Calculated properties

lithium gallium selenide (LiGaSe2) [Pccm] was studied in PET-OMat-S (machine-learned potential) (remark: doubtful: it includes the strain energy of another functional's geometry), where its ΔE relative to the Ibam configuration equals 7.814 meV per atom.